First-principles data

compound  space group  case  theory  remark  result
tetragonal Zn₄Ir₂Li  I4/mmm, tetragonal  -  r2SCAN  -  ρ 10.51 g/cm^3; energy above the convex hull of competing phases 43 meV per atom; cohesive energy 3.40 eV/atom; electronic density of states at the Fermi level N(EF) 0.33 per eV per atom
rhombohedral GaPd₃Li₄  R3m, rhombohedral  -  r2SCAN  -  shear modulus 24 GPa; Young modulus 66 GPa
tetragonal BiLaCa  I4/mmm, tetragonal  -  r2SCAN  -  ρ 6.39 g/cm^3; energy above the convex hull of competing phases 5 meV per atom; cohesive energy 3.69 eV/atom; electronic density of states at the Fermi level N(EF) 0.47 per eV per atom
orthorhombic MnF₂  Pbcn, orthorhombic  -  r2SCAN+U  -  magnetic moment 0.00 μB/atom
orthorhombic Ti₄HfN₆  Cmcm, orthorhombic  neutral N monovacancy (V_N), N-rich  r2SCAN  -  E_form 2.74 eV
La3YO6  Ia-3  -  HSE06  -  calculated band gap 4.53 eV
tetragonal Mo₂VO₆  P4₂/mnm, tetragonal  (101) surface  r2SCAN  -  vacuum work function 5.45 eV
orthorhombic Sb₂Te₂S  Pnma, orthorhombic  -  HSE06  -  calculated band gap 0.66 eV
monoclinic ZrY₂O₅  C2/c, monoclinic  -  r2SCAN  -  ρ 5.30 g/cm^3; energy above the convex hull of competing phases 85 meV per atom; cohesive energy 7.28 eV/atom
monoclinic Sn₂Hf₅  C2/m, monoclinic  (112) surface  r2SCAN  -  vacuum work function 4.13 eV
monoclinic Na₅H₁₃C₄P₂O₁₆  C2/c, monoclinic  -  HSE06  -  calculated Eg^dir 7.01 eV
tetragonal Ti₄HfN₄  I4/m, tetragonal  -  r2SCAN  -  ρ 7.18 g/cm^3; energy above the convex hull of competing phases 48 meV per atom; cohesive energy 6.69 eV/atom; electronic density of states at the Fermi level N(EF) 0.48 per eV per atom
trigonal Ga₅La₃SiO₁₄  P3, trigonal  -  r2SCAN (on a learned potential's structures, which DFT didn't relax again where its forces were small, with any size correction from that potential's own relaxations)  here with no correction for the supercell's size  3D migration barrier of interstitial H 0.969 eV
orthorhombic AlGa₂N₃  Cmc2₁, orthorhombic  (010) surface  r2SCAN+rVV10  -  surface energy per unit area 2.26 J m-2
triclinic Ta₈ScLa₇O₈N₁₆  P1, triclinic  (010) surface  r2SCAN  may be polar  surface energy per unit area 1.53 J m-2
Mg15Sn  P-6m2  -  r2SCAN  -  bulk elastic modulus 41 GPa
monoclinic Ga₂Bi₅O₁₂  C2/m, monoclinic  (111̄) surface  r2SCAN+rVV10  -  vacuum work function 5.51 eV
cubic Al₂Fe₂₁B₆  Fm3̄m, cubic  S interstitial (Sᵢ)  r2SCAN  -  interstitial sulfur binding energy -1.17 eV; relaxation volume Ω_rel of an interstitial sulfur atom 11.4 Å^3; change in total cell magnetisation on addition of one sulfur atom 0.38 μB
Sr23SnNb4O32  Cm  -  HSE06  -  calculated band gap 1.13 eV
monoclinic Au₇Cu₅  C2/m, monoclinic  -  r2SCAN  -  magnetic moment 0.00 μB/atom
rhombohedral Bi₂GeSe₄  R3̄m, rhombohedral  -  r2SCAN+rVV10  -  volume 27.0 A^3/atom
corundum-type Ta₂Mg₄O₉  -  start: r²SCAN  GW (G0W0 from r2SCAN)  -  calculated band gap 7.00 eV
tetragonal CdMgSi₂As₄  I4̄, tetragonal  substitutional Tl on the Cd site (Tl_Cd)  the study of a defect (r2SCAN, against HSE06's band edges, with one trapped carrier's self-interaction removed)  -  defect formation energy (DFE) with EF at the center of the band gap, under defect-favoring growth conditions 0.54 eV; formation energy of the defect on its preferred site (Fermi level at midgap, most favourable chemical potentials) 0.54 eV
tetragonal Cd₅TeS₄  I4̄, tetragonal  (130) surface  r2SCAN  -  surface energy per unit area 0.52 J m-2